DFT results

Formula; Symmetry; Functional; Lightness in the CIE L*a*b* color space; CIELAB a* (+ red, − green); CIELAB b*; CIELAB chroma C*
NiGe3P4; I-42m; r2SCAN; 75; -2; 0.00; 3
AlRh5Hf2; Pbam; r2SCAN; 77; -1; 0.00; 1
In2Y4O; I4/mmm; r2SCAN; 73; 6; 3; 6
PbIn2AgBa; I4mm; r2SCAN; 81; 1; -3; 4